Simulation summary

DFT (PBEsol) predicts that Ni5Co4Fe2Mn (Pmmm) has a lattice constant a of 3.494 Å, a lattice constant b of 3.496 Å, a lattice constant c of 10.38 Å, a density of 9.117 g/cm³ and a mean distance to the nearest neighbour of 2.450 Å.